Computed values

* B20 RuGe(111) surface (space group P213, cubic), top layer Ru, then 3 Ge and, on the other side, top layer Ge, then 3 Ru: r2SCAN meta-GGA mean surface energy 1.90 J/m², mean tensile surface stress averaged over directions 1.8 N/m
* monoclinic niobium oxide Nb3O5(001) surface (space group Cc, monoclinic), top layer O, then Nb and, on the other side, top layer O, then Nb and O: r2SCAN meta-GGA mean surface energy 1.28 J/m², mean tensile surface stress averaged over directions -1.6 N/m
* YScNi2Al (space group Imm2), (101) surface, ending in half a plane of Al over Sc and, on the other side, ending in half a plane of Al over Y: r2SCAN meta-GGA mean surface energy 1.71 J/m², mean tensile surface stress averaged over directions 1.6 N/m
* tetragonal SrZnBi2 intermetallic (space group I4/mmm, tetragonal), (101) facet, top layer Bi, then Zn and, on the other side, top layer Bi, then Bi and Zn: r²SCAN+rVV10 mean surface energy 0.58 J/m², mean tensile surface stress averaged over directions 0.7 N/m
* Y2Co3Si5 (space group C2/c), (110) surface, ending in Si over 2 Co and, on the other side, ending in Y over Si: r2SCAN meta-GGA mean surface energy 1.92 J/m², mean tensile surface stress averaged over directions 1.1 N/m
* monoclinic Ti(CO3)2 (titanium(IV) carbonate) (space group P21/c, monoclinic), (001) facet, top layer half a plane of O, then C and, on the other side, top layer half a plane of O, then Ti: r2SCAN meta-GGA mean surface energy 0.50 J/m², filled surface states above valence top 0.66 eV, mean tensile surface stress averaged over directions -0.2 N/m
* MgZr2C (space group P63/mmc), (10-11) surface, ending in Zr over C and, on the other side, ending in Mg over Zr and C: r2SCAN meta-GGA mean surface energy 1.65 J/m², mean tensile surface stress averaged over directions 1.3 N/m
* monoclinic EuCu2Sn2 intermetallic (space group C2/m, monoclinic), (100) facet, top layer Sn, then Cu and, on the other side, top layer Eu, then Sn: r2SCAN meta-GGA mean surface energy 0.91 J/m², mean tensile surface stress averaged over directions -0.1 N/m